Simulation summary

ordered Sn0.2Si0.8C (R3m); GFN1-xTB (tight binding); CBM effective mass: 0.60 m_e
Hf2ZrTiO8 (I-4), ε_biax = -2.4% in the (100) plane; DFT (PBEsol) (remark: doubtful); CBM effective mass: 2.74 m_e
manganite (HMnO2), pressurized to 8 GPa; PBE+U; CBM effective mass: 1.52 m_e
Pb2ZrSnO6 (Pmm2); DFT (PBE); CBM effective mass: 0.45 m_e
NiPSe3 (R3); rev-vdW-DF2 (remark: doubtful: the gap is so narrow that the bands may be inverted); CBM effective mass: 0.57 m_e
Rb2Ge2Cl3I3 (Pmmm); DFT (PBE) (remark: doubtful: the gap is so narrow that the bands may be inverted); CBM effective mass: 0.07 m_e
alpha-BeCl2, ε_biax = +1% in the (100) plane; r2SCAN+D3(BJ); CBM effective mass: 0.64 m_e
BeSc2P2S (P-6m2); DFT (PBEsol); CBM effective mass: 0.58 m_e
Ge4SSe2Te (Cm); DFT (PBE); CBM effective mass: 0.23 m_e
ZnS (P3m1), -3.6% uniaxial strain along [0001]; RPBE; CBM effective mass: 0.20 m_e [lab value: unstrained ZnS (hexagonal (C6v)): electron mass = 0.28 m_e (single crystal)]
Ca2LaTaO6 (Pmm2), pressurized to 2 GPa; r2SCAN meta-GGA; CBM effective mass: 0.59 m_e
Mg2CdZnO4 (Pm), ε_biax = -0.8% in the (001) plane; revPBE+D3(BJ); CBM effective mass: 0.26 m_e
RbKNb2O6 (P4/mmm), uniaxially strained by +1.6% along [001], zero transverse strain; TPSS; CBM effective mass: 0.39 m_e
KBiSn2O6 (Amm2), uniaxial strain ε = -2% along [010]; DFT (PBE); CBM effective mass: 0.31 m_e
W2Mo2STe7 (Pm), uniaxial strain ε = -1% along [100]; DFT-LDA (remark: doubtful); CBM effective mass: 0.53 m_e
InAlO3 (R32), ε_biax = -0.5% in the (0001) plane; PBE+D3(BJ); CBM effective mass: 0.27 m_e
ordered MoS1.5Te0.5, ultrathin sheet, biaxial strain ε_∥ = -1.5%; GLLB-SC; CBM effective mass: 0.73 m_e
ordered AlAs0.5Sb0.5 (P-4m2), uniaxially strained by -3% along [100], zero transverse strain; rVV10; CBM effective mass: 0.15 m_e
Y2Sc3In2N7 (R3m); DFT (PBEsol); CBM effective mass: 0.43 m_e
Mg2Zn3O5 (Cm); DFT-LDA; CBM effective mass: 0.25 m_e
BaSrZr2O6 (Pmm2); DFT (PBE); CBM effective mass: 0.50 m_e
Mg3ZnS3Se (Pmm2), ε_biax = -1% in the (001) plane; DFT (PBEsol); CBM effective mass: 0.22 m_e
K2LiVS4 (Fddd), ε_biax = -2% in the (001) plane; DFT-LDA; CBM effective mass: 1.35 m_e
ordered Hf0.75Ti0.25O2 (P4/mmm), keeping the Hf3ZrO8 lattice; DFT (PBEsol) (remark: doubtful); CBM effective mass: 1.59 m_e
MnO (R-3m), ε_biax = -1% in the (0001) plane; DFT (PBEsol); CBM effective mass: 0.32 m_e
ordered Mg0.5Zn0.5O (R-3m), ε_biax = -2% in the (0001) plane; RPBE; CBM effective mass: 0.27 m_e
GaAlB2N4 (Pmm2); r2SCAN+D3(BJ); CBM effective mass: 0.48 m_e
KBiHf2O6 (Amm2), at 15 GPa; DFT (PBEsol) (remark: doubtful); CBM effective mass: 0.53 m_e
InSc2AlN4 (P-4m2), ε_biax = +0.75% in the (001) plane; AM05; CBM effective mass: 0.30 m_e
Cs2In2Br3F3 (R3m), ε_biax = +2.4% in the (0001) plane; DFT (PBE); CBM effective mass: 0.67 m_e
Cd2SSe (P-4m2), -3.6% biaxial strain in the (001) plane, other dimensions held; DFT (PBE); CBM effective mass: 0.09 m_e
Ga2SeS, sheet, +2% uniaxial strain along a shortest lattice vector; DFT (PBE); CBM effective mass: 0.19 m_e